DFT results

Within DD-RSH-CAM with spin-orbit coupling, GeAsS [C2/m] is found to have a calculated band gap of 1.08 eV.